Calculated properties

With harmonic transition-state theory on rev-vdW-DF2, we obtain for the reaction Al(N(CH3)2)2(iPr-amd)* → Al(N(CH3)2)(iPr-amd)* + N(CH3)2* on Al/Ni-terminated NiAl(110) (iPr-amd: N,N'-diisopropylacetamidinate) (remark: this method missed its lab check on barriers) a log10 of the forward rate constant in s⁻¹ at 200 °C of 9.0, a log10 of the forward rate constant in s⁻¹ at 300 °C of 9.5, a log10 of the forward rate constant in s⁻¹ at 400 °C of 9.9, a log10 of the reverse rate constant in s⁻¹ at 300 °C, per site at unit coverages of 5.9 and a log10 of the reaction probability per gas-surface collision at 300 °C of 0.0.
Calculations on the gas-phase dissociative ionization e⁻ + AlCl2(OEt) → AlCl(OEt) + Cl⁺ + 2 e⁻ with CCSD(T)//ωB97X-D3(BJ) (remark: not checked against measurements) yield a thermochemical onset at 0 K of 17.95 eV.
Calculations on the reaction Co(CH2CHCH2)(CO)2* → Co(CO)2* + CH2CHCH2* on Co(0001) with optB88-vdW//rev-vdW-DF2 (remark: this method puts whole depositions too far uphill) yield a ΔE of reaction with adsorbates at infinite separation of -0.11 eV.
With PBEsol on r²SCAN+rVV10 geometries, we obtain for a substrate-free Hf0.5Zr0.5O2 film 8 cation layers thick, cut parallel to the (100) plane of the tetragonal P42/nmc crystal (indices based on a 3.6 × 3.6 × 5.2 Å unit cell, layered Hf/Zr ordering, 5 adsorbed H2O per face, 37 Å² surface cell) (remark: the same calculation in r2SCAN+rVV10 missed its lab check) a surface energy γ (mean of both faces, relative to the crystal and free H2O at 0 K) of -0.89 J m⁻².
With harmonic transition-state theory on RPBE//rev-vdW-DF2, we obtain for the reaction NH* → H* + N* on Sc/Si-terminated ScSi(010) (axes c < a < b) a log10 of the reverse rate constant in s⁻¹ at 300 °C, per site at unit coverages of 2.2.
Calculations on a Ga atom (bonded to 6 O; 3.35 Å from the defect) at interstitial H (charge -1; as H on metal; nearest metals In at 1.8 Å, In at 2.1 Å, Ga at 2.9 Å, In at 3.0 Å and Ga at 3.4 Å) in amorphous In-Ga-Zn oxide (In:Ga:Zn = 2:3:1) with LAK on r²SCAN geometries (remark: such values missed their lab check; a learned potential made the glass; usually not the lowest form at this charge) yield a ⁷¹Ga quadrupolar coupling constant C_Q of 9.5 MHz.
With r²SCAN+rVV10 on r²SCAN geometries, we obtain for a single interstitial Ni atom in a-Al2O3 (charge state +3, E_F at midgap, averaged over the lowest-energy site of each cell) (remark: not checked against measurements; a learned potential made the glass; charge or spin leaves the guest in some cells; an electronic state is unsure; the glass settled further in some cells) a solution energy relative to bulk Ni of 4.17 eV and an E_sol (ref. free Ni atom) of -0.67 eV.
Calculations on the gas-phase ion-pair dissociation e⁻ + AsOF → AsF⁺ + O⁻ + e⁻ with B2GP-PLYP-D3(BJ)//ωB97X-D3(BJ) (remark: not checked against measurements) yield a thermochemical onset at 0 K of 13.43 eV.
Calculations on the gas-phase reaction Ru(cod)(CO)3 → Ru(cod)(CO)2 + CO (cod: 1,5-cyclooctadiene) with a collision-limit estimate on ωB97M-V//PBE0-D3(BJ) (remark: not checked against measurements) yield an upper limit of log10 k∞ (k∞ in s⁻¹) at 200 °C of 3.0, an upper limit of log10 k∞ (k∞ in s⁻¹) at 300 °C of 5.6 and an upper limit of log10 k∞ (k∞ in s⁻¹) at 400 °C of 7.4.
Calculations on HF on the Al/Co-terminated (110) surface of CoAl with rev-vdW-DF2 (remark: this method missed its lab check on binding energies) yield a Gibbs adsorption energy within the harmonic approximation at 200 °C and 10 Pa of 0.68 eV, a Gibbs adsorption energy within the harmonic approximation at 300 °C and 10 Pa of 0.86 eV and a Gibbs adsorption energy within the harmonic approximation at 400 °C and 10 Pa of 1.05 eV.
Calculations on the gas-phase ion-pair dissociation e⁻ + InF2I → InFI⁺ + F⁻ + e⁻ with PBE0-D3(BJ)//ωB97X-D3(BJ) (remark: not checked against measurements) yield a thermochemical onset at 0 K of 9.08 eV.
Calculations on the V_O+H complex in a-InGaO with In:Ga = 1:5 (Fermi energy set to the CBM, with respect to ½O2 and ½H2) with DD-PBE0 (remark: a learned potential made the glass; not checked against measurements; some of its traps are shallow in r2SCAN, and may ionise in a larger cell) yield a site-to-site standard deviation of the formation energy in charge state -1 of 0.40 eV.
With r²SCAN with a full core hole, we obtain for the mean spectrum of 8 random O atoms in amorphous InGaZnO4 (defect-free, quenched sample 8, 1 eV broadening, energy scale calibrated to ZnO's measured peak) (remark: such values missed their lab check; a learned potential made the glass) an O K-edge XANES onset energy at σ = 0.25 Mb of 532.17 eV, an O K-edge XAS centroid (528–548 eV) of 538.72 eV and a position of the only O K-edge absorption peak of 534.5 eV.
With DFT (r2SCAN), we obtain for Si3Ge (P-4m2) with As on 1.56% of the Ge sites (1.9×10²⁰ cm⁻³) (ordered alloy, periodic array of neutral dopants, at the undoped r2SCAN lattice, no spin-orbit coupling) (remark: not checked against measurements; the sampled k-points may miss some valleys) an E_F − E_C of 0.231 eV.
Calculations on Al-site F in ruthenium aluminide [Pm-3m, No. 221] with LAK + defect scattering theory (remark: not checked against measurements) yield a Δρ_0/c in the dilute limit of 6.69 μΩ cm per at.%.
With DFT (r2SCAN), we obtain for a Ga atom (bonded to 4 O; 3.99 Å from the defect) at an O vacancy (charge +2; the missing O was bonded to 2 In and 2 Zn; nearest metals Zn at 1.9 Å, In at 2.2 Å, In at 2.3 Å, Zn at 2.6 Å and Ga at 3.2 Å) in amorphous 5:1:6 indium-gallium-zinc oxide (remark: not checked against measurements; a learned potential made the glass; without the cell's charged background, about 0.2 eV higher per unit of positive charge; with the core hole its sign may differ) a Ga 1s BE shift (initial state only) vs. mean Ga BE of the defect-free film of 0.15 eV and an initial-state Ga 1s core-level binding energy shift relative to the same atom in the defect-free structure of -0.05 eV.